First-principles data

Calculations on a neutral Al vacancy defect in ordered In₀.₅Al₀.₅N [P3m1, trigonal] (36-atom supercell, referenced to the pure elements) with PET-OMat-S+D3(BJ) (machine-learned potential) yield a ΔE_f of 8.74 eV.
Calculations on a neutral Al-on-Sb antisite in AlSb [P3m1] (under +0.8% of biaxial strain in the (0001) plane, 36-atom cell, Al-rich) with DFT (LDA) (remark: doubtful: it includes the strain energy of another functional's geometry) yield a ΔE_f of 2.19 eV.
Calculations on a neutral As vacancy defect in GaAlNAs [R3m, rhombohedral] (28-atom supercell, referenced to the pure elements) with DFT-PBEsol yield a ΔE_f of -0.60 eV.
Calculations on a neutral H interstitial defect in β-Si₃N₄ (Si-rich limit, 42-atom supercell) with DFT (LDA) (remark: doubtful: it includes the strain energy of another functional's geometry) yield a ΔE_f of 3.35 eV.
With PBE+D3, we obtain for a neutral S vacancy defect (site 2 of 4) in Zn₃S₂Se [P3m1, trigonal] (36-atom supercell, referenced to the pure elements) (remark: doubtful: it includes the strain energy of another functional's geometry) a ΔE_f of 3.87 eV.
Calculations on a neutral As vacancy in B6As [R-3m] (56-atom cell, As-rich) with revPBE (remark: doubtful: it includes the strain energy of another functional's geometry) yield a ΔE_f of 5.28 eV.
Calculations on a neutral Hg interstitial in BaHg [Pm3̄m, cubic] (Ba-rich limit, 32-atom supercell) with SCAN (remark: doubtful: it includes the strain energy of another functional's geometry) yield a ΔE_f of 2.60 eV.
With DFT-PBE, we obtain for a neutral Ag-on-Ni antisite in NiAg2Al3 [P4/mmm] (24-atom cell, from the pure elements) a ΔE_f of 1.99 eV.
With PET-OMat-S (machine-learned potential), we obtain for a neutral Si vacancy defect (site 2 of 5) in SnSi₅ [P3m1, trigonal] (Sn-rich limit, 24-atom supercell) a ΔE_f of 3.29 eV.
With DFT-PBE, we obtain for neutral Ga on the In site in ordered In₀.₂₅Ga₀.₇₅Te₀.₂₅Se₀.₇₅ [P3m1, trigonal] (-0.75% biaxial strain in the (0001) plane of the ordered structure, 32-atom supercell, referenced to the pure elements) (remark: doubtful: it includes the strain energy of another functional's geometry) a ΔE_f of -0.30 eV.
With DFT (r2SCAN), we obtain for a neutral In interstitial in EuIn₂As₂ [P6₃/mmc, hexagonal] (30-atom supercell, referenced to the pure elements) (remark: doubtful: it includes the strain energy of another functional's geometry) a ΔE_f of 2.20 eV.
With SevenNet-l3i5 (machine-learned potential), we obtain for a neutral O vacancy defect (next to 1 Ga, 2 In and 1 Zn) in InGaZnO₄ [Imma, orthorhombic] (28-atom supercell, referenced to the pure elements) a ΔE_f of 4.20 eV.
Calculations on a neutral Fe vacancy in bcc Fe [Im-3m] (32-atom cell, from the pure elements) with DFT-PBE yield a ΔE_f of 2.27 eV. In the lab, Fe (α, Im-3m) shows a vacancy formation energy of 1.61 eV.
Calculations on a neutral Ga vacancy defect in normal spinel MnGa₂O₄ (28-atom supercell, referenced to the pure elements) with DFT-PBE yield a ΔE_f of 4.28 eV.
Calculations on a neutral Mo vacancy defect (site 2 of 3) in ordered W₀.₂₅Mo₀.₇₅S₀.₂₅Te₁.₇₅ [Pm, monoclinic] (48-atom supercell, referenced to the pure elements) with PET-MAD-S 1.6 (machine-learned potential) (remark: doubtful: it includes the strain energy of another functional's geometry) yield a ΔE_f of 2.13 eV.
With DFT-PBE, we obtain for a neutral As vacancy defect in zincblende AlAs (Al-rich limit, 32-atom supercell) a ΔE_f of 3.22 eV.
Calculations on a neutral Sn vacancy defect (12-fold site) in Remeika phase La₃Co₄Sn₁₃ (40-atom supercell, referenced to the pure elements) with DFT (LDA) (remark: doubtful: it includes the strain energy of another functional's geometry) yield a ΔE_f of 0.27 eV.
Calculations on a neutral Cu vacancy defect in Na₂Cu₂TeO₆ [C2/m, monoclinic] (33-atom supercell, referenced to the pure elements) with PET-OMat-S (machine-learned potential) yield a ΔE_f of 1.53 eV.
Calculations on a neutral Sb vacancy defect (5-fold site) in BiSbS₃ [Cm, monoclinic] (30-atom supercell, referenced to the pure elements) with PBE+D3(BJ) yield a ΔE_f of 1.73 eV.
Calculations on a neutral P vacancy defect in NbP [I4₁md, tetragonal] (Nb-rich limit, 36-atom supercell) with RPBE (remark: doubtful: it includes the strain energy of another functional's geometry) yield a ΔE_f of 1.82 eV.
With DFT-PBE, we obtain for a neutral N vacancy defect in wurtzite AlN [P6₃mc, hexagonal] (N-rich limit, 36-atom supercell) (remark: doubtful: it includes the strain energy of another functional's geometry) a ΔE_f of 6.30 eV.
Calculations on a neutral Sc-on-Y antisite (site 3 of 4) in Y9Sc2InN12 [C2/m] (24-atom cell, from the pure elements) with PET-MAD-S 1.6+D3(BJ) (machine-learned potential) yield a ΔE_f of -0.10 eV.
With DFT (r2SCAN), we obtain for a neutral Si vacancy defect (site 1 of 2) in HfGe₂Si₃N₈ [C2, monoclinic] (28-atom supercell, referenced to the pure elements) (remark: doubtful) a ΔE_f of 6.88 eV.
Calculations on a neutral Zn vacancy defect in Mg₅Zn₂O₇ [P1̄, triclinic] (28-atom supercell, referenced to the pure elements) with MACE-MPA-0 (machine-learned potential) yield a ΔE_f of 3.45 eV.
Calculations on a neutral O vacancy (next to 1 Hf and 2 Si) in HfSiO4 [Cmmm] (24-atom cell, from the pure elements) with MACE-MPA-0+D3(BJ) (machine-learned potential) yield a ΔE_f of 6.00 eV.
Calculations on a neutral O vacancy (site 2 of 4) in CdZn3O4 [P3m1] (32-atom cell, from the pure elements) with MACE-MPA-0 (machine-learned potential) yield a ΔE_f of 4.34 eV.
Calculations on neutral Se on the Hg site in ordered Cd₀.₅Hg₀.₅Se [R3m, rhombohedral] (28-atom supercell, referenced to the pure elements) with PET-MAD-S 1.6 (machine-learned potential) yield a ΔE_f of 1.87 eV.
Calculations on a neutral K-on-Cs antisite in elpasolite Cs2KScCl6 [Fm-3m] (30-atom cell, from the pure elements) with DFT-PBE yield a ΔE_f of 0.48 eV.
With DFT (LDA), we obtain for a neutral Te vacancy defect (next to 3 Nb) in MoNbTe₄ [P6̄m2, hexagonal] (24-atom supercell, referenced to the pure elements) (remark: doubtful: it includes the strain energy of another functional's geometry) a ΔE_f of 2.24 eV.
With SevenNet-0+D3(BJ) (machine-learned potential), we obtain for a neutral Sn vacancy defect (site 2 of 2) in ordered Sn₀.₇₅Ge₀.₂₅O₂ [Cmmm, orthorhombic] (24-atom supercell, referenced to the pure elements) a ΔE_f of 11.86 eV.
With DFT-PBE, we obtain for a neutral Ge vacancy defect (4-fold site) in cubic spinel Ge₃N₄ (N-rich limit, 28-atom supercell) (remark: doubtful: it includes the strain energy of another functional's geometry) a ΔE_f of 8.23 eV.
With PET-OMat-S (machine-learned potential), we obtain for a neutral Cr vacancy defect in LiCrAsBr [P3m1, trigonal] (36-atom supercell, referenced to the pure elements) a ΔE_f of 0.87 eV.